First-principles data

Fm-3m HfN(100) on Fm-3m MgO(100) / r2SCAN+rVV10 / shortest film–substrate distance 2.36 angstrom / dipole-induced potential shift at the interface 0.755 eV
P63/mmc Ti2GaC(0001) on R-3c InF3(0001) / r2SCAN+rVV10 / shortest film–substrate distance 2.10 angstrom / dipole-induced potential shift at the interface -1.02 eV